Simulation summary

H₂HfSe (space group R-3m, #166), neutral Hf vacancy defect (Vac_Hf), 32 atoms/cell / r2SCAN+D3(BJ) / mean outward shift of the defect site's first shell of neighbours: 0.081 Å / largest shift of a host atom: 0.571 Å
Si3C (space group P-3m1), neutral C-on-Si antisite (next to 3 C), 32-atom cell / r2SCAN meta-GGA / mean outward shift of the defect site's first shell of neighbours: -0.062 Å / largest shift of a host atom: 0.325 Å
GeSi₂Ti₅ (space group Fmmm, #69), neutral Ti vacancy defect (Vac_Ti) (11-fold site), 32 atoms/cell / r2SCAN meta-GGA / mean outward shift of the defect site's first shell of neighbours: -0.005 Å / largest shift of a host atom: 0.140 Å
AlAs₂In₂P (space group P-3m1, #164), neutral As vacancy defect (Vac_As), 24 atoms/cell / r2SCAN meta-GGA / mean outward shift of the defect site's first shell of neighbours: 0.146 Å / largest shift of a host atom: 0.231 Å
Zr-Ru-Co-Ga compound ZrRuCoGa (space group F-43m, #216), neutral Ga vacancy defect (Vac_Ga), 32 atoms/cell / r2SCAN meta-GGA / mean outward shift of the defect site's first shell of neighbours: 0.042 Å / largest shift of a host atom: 0.056 Å
As₄Ga₃In₂Sb (space group I-4m2, #119), neutral antisite Sb on the Ga sublattice (Sb_Ga) (site 2 of 2), 30 atoms/cell / r2SCAN meta-GGA / mean outward shift of the defect site's first shell of neighbours: 0.267 Å / largest shift of a host atom: 0.267 Å
scandium aluminum nitride (Sc₆AlN₇) (space group C2/m, #12), neutral Sc vacancy defect (Vac_Sc) (site 3 of 3), 42 atoms/cell / r2SCAN meta-GGA / mean outward shift of the defect site's first shell of neighbours: 0.150 Å / largest shift of a host atom: 0.217 Å
Nb-Pd-In compound Nb₁₂Pd₃In (space group Pmmm, #47), neutral Nb vacancy defect (Vac_Nb) (site 4 of 5), 32 atoms/cell / r2SCAN meta-GGA / mean outward shift of the defect site's first shell of neighbours: -0.021 Å / largest shift of a host atom: 0.134 Å